Compound	Space group	Case	Functional	Remark	Result
amorphous InGaZnO4 (cooled at 3 K/ps)	-	Zn atom (bonded to 4 O; 2.77 Å from the defect) at an O vacancy (charge +2; the missing O was bonded to 1 In and 2 Ga; nearest metals Ga at 2.4 Å, Zn at 2.7 Å, Ga at 2.7 Å, In at 2.8 Å and Zn at 2.8 Å)	r²SCAN	not checked against measurements; a learned potential made the glass; without the cell's charged background, about 0.2 eV higher per unit of positive charge; with the core hole its sign may differ	initial-state zinc 1s core-electron binding energy minus its mean value in the film without defects 0.33 eV; initial-state contribution to the Zn 1s binding energy shift, referenced to the same atom with no defect present -0.04 eV
quartz (SiO$_2$)	#154	C$_{O}$–Ge$_{Si}$, charge -2	r²SCAN	such values missed their lab check	O 1s binding energy shift relative to defect-free bulk in the initial-state approximation (single atom 1.8 Å from the defect centre) -2.09 eV; O 1s binding energy shift relative to defect-free bulk in the initial-state approximation (single atom 2.1 Å from the defect centre) -1.93 eV; O 1s binding energy shift relative to defect-free bulk in the initial-state approximation (single atom 2.3 Å from the defect centre) -2.01 eV; O 1s binding energy shift relative to defect-free bulk in the initial-state approximation (single atom 2.8 Å from the defect centre) -1.85 eV; O 1s binding energy shift relative to defect-free bulk in the initial-state approximation (single atom 3.1 Å from the defect centre) -1.84 eV; O 1s binding energy shift relative to defect-free bulk in the initial-state approximation (single atom 3.3 Å from the defect centre) -1.76 eV
bare Ru(0001)	-	reaction [C4H9S]* + AlMe3 → Me* + [C4H9S]AlMe2* (AlMe3 = trimethylaluminium) at a full inhibitor layer of butanethiol (bound by BuSH → C4H9S* + ½ H2; 5.7 per nm²), less one molecule per cell,, 1.57 nm² cell	rev-vdW-DF2//r2SCAN+rVV10	not checked against measurements; the separated products may be too high	reaction energy including product desorption, relative to the separated reactants 1.11 eV
amorphous HfO2 with 6.7 OH per nm²	-	reaction [C5H7O2]* + HfCl4 → Cl* + [C5H7O2]HfCl3* at a full inhibitor layer of acetylacetone (enol) (bound by Hacac + OH* → C5H7O2* + H2O; 3.3 per nm²), 1.19 nm² cell, gas at 10 Pa	transition-state theory on HSE06-D3(BJ)//r2SCAN+rVV10	not checked against measurements; from a constrained structure, not a true saddle; in the adsorbed product the ligand only bridges to the surface; one patch of a glass that a learned potential made; the top may be a constrained point on the way into the layer; with estimated vibrations	common logarithm of the rate coefficient for the reverse process (per second) at 250 °C -0.2